First-principles data

| Crystal | Symmetry | System | Method | Remark | Result |
|---|---|---|---|---|---|
| NiCu3 | P4/mmm, no. 123 | (110)-oriented surface, 7.1 Å film | DFT (LDA) | - | work function 5.02 eV |
| Pb4S3Se | P21/m | (010) surface, 4.2 Å film | HISS+SOC | doubtful: it includes the strain energy of another functional's geometry | surface energy 0.14 J/m2 |
| CoS2 | Pa-3 | (001) surface, 5.4 Å film | HSEsol | - | net magnetic moment 0.33 μB/atom |
| InGa3Sb4 | Pmm2 | - | DFT (r2SCAN) | - | lattice constant a 4.409 Å; lattice constant b 8.835 Å; lattice constant c 6.229 Å |
| Ba2CN2Br2 | C2/m, no. 12 | neutral Br self-interstitial (Br_{i}), 28-atom cell | r²SCAN+rVV10 | - | computed widest gap near the Fermi level 4.112 eV; computed gap between filled and empty levels 0.000 eV |
| Mg6YAg4 | P-6m2, no. 187 | Li on the Mg site (Li_{Mg}) (13-fold site), 1 in 18 | DFT (PBEsol) | - | substitution energy 0.10 eV |
| KHgSe | - | (001) thin film, about 7 Å thick (on the ordered crystal's own axes) | DFT (PBEsol) | - | ionization energy 3.34 eV |
| Sc6PtCu5 | Cmmm, no. 65 | neutral Pt on the Cu site (Pt_{Cu}) (site 1 of 3), 36-atom cell | hybrid DFT (HSE06) | - | density of states within about 0.4 eV of the Fermi level 0.501 states/eV per atom |
| Rh2AgSn2 | P4/mbm, no. 127 | - | r²SCAN+D3(BJ)-ATM | - | volume 17.5 Å³/atom |
| CaRu2P2 | I4/mmm, no. 139 | neutral missing Ru atom (V_{Ru}), 25-atom cell | DFT (r2SCAN) | - | density of states within about 0.4 eV of the Fermi level 0.340 states/eV per atom |
| Y2Ni4AlSi3 | C222, no. 21 | Ge on the Si site (Ge_{Si}) (4-fold site), 1 in 9 | r²SCAN+SOC | doubtful: it includes the strain energy of another functional's geometry | substitution energy 0.31 eV |
| ScZrSnC | P63mc, no. 186 | (11-20)-oriented surface, 6.7 Å film | hybrid DFT (HSE06) | - | density of states within about 0.2 eV of the Fermi level 0.498 states/eV per atom |
| Co2Pd2Ni5 | C2/m, no. 12 | (100)-oriented surface, 10.2 Å film | DFT (PBEsol) | - | computed band gap 0.00 eV |
| Ag5SnSe6 | C2/m | (010) surface, 17.3 Å film | DFT (PBEsol) | - | surface energy 0.52 J/m2 |
| K2RuCl4Br2 | I4/mmm, no. 139 | - | vdW-DF-C09 | - | density of states within about 0.2 eV of the Fermi level 0.609 states/eV per atom; spin polarisation near the Fermi level -99.44 %; largest spin moment on one atom 1.339 μB |
| Fr2WOCl5 | I4mm | (100) surface, 10.7 Å film | DFT (PBEsol) | - | work function 4.32 eV |